{"compound": "NpAsS", "space_group": "P4/nmm", "system": "(100) surface, 5.7 Å film", "method": "LDA", "net magnetic moment [μB per atom]": 1.1}
{"compound": "Li3OsO4", "space_group": "C2/m", "system": "(010) surface, 7.2 Å film", "method": "HSE06", "remark": "not the ground state", "net magnetic moment [μB per atom]": 0.1}
{"compound": "Fe3Si4", "space_group": "C2/m", "method": "r2SCAN+rVV10", "net magnetic moment [μB per atom]": 0.7}
{"compound": "ReCr2O6", "space_group": "P42/mnm", "system": "(101) surface, 8.0 Å film", "method": "r2SCAN", "net magnetic moment [μB per atom]": 0.8}
{"compound": "W4Mn(100) slab", "space_group": "I4/m", "system": "film 6.9 angstroms in thickness", "method": "PBEsol", "net magnetic moment [μB per atom]": 0.0}
{"compound": "UGeO4", "space_group": "I41/a", "method": "PBEsol+U", "net magnetic moment [μB per atom]": 0.3}
{"compound": "Ti4Ir2Co", "space_group": "R-3m", "method": "r2SCAN+rVV10", "net magnetic moment [μB per atom]": 0.1}
{"compound": "ZrFeSb(11-20) slab", "space_group": "P6_3mc", "system": "film 10.8 angstroms in thickness", "method": "HSE06", "net magnetic moment [μB per atom]": 0.7}